With r2SCAN+rVV10, we obtain for amorphous Si50Na35Li15 oxide (remark: a learned potential made the glass) a κ_min (Cahill-Pohl, 300 K) of 0.97 W/m·K, a high-temperature limit of the Cahill-Pohl minimum thermal conductivity of 1.1 W/m·K, a longitudinal sound velocity vl of 5.14 km/s and a vT of 2.97 km/s.

With DFT-r2SCAN, we obtain for a-Si₁₉B₁₁.₉Al₆.₃O₅₇N₅.₆ (remark: a learned potential made the glass) a total dielectric constant (electronic + ionic) of 4.371.